{"compound": "MnBiAs2", "space_group": "Fd-3m", "method": "r2SCAN meta-GGA", "formation energy [eV per atom]": -0.1}
{"compound": "YPdAs", "space_group": "#194", "method": "r2SCAN meta-GGA", "formation energy [eV per atom]": -1.3}
{"compound": "C", "space_group": "R-3m", "experiment": "C (diamond, Fd-3m): formation enthalpy = 1.896 kJ/mol (298 K)", "method": "r2SCAN+rVV10", "formation energy [eV per atom]": 0.0}
{"compound": "CoCrO4", "space_group": "#82", "method": "r2SCAN meta-GGA", "formation energy [eV per atom]": -1.6}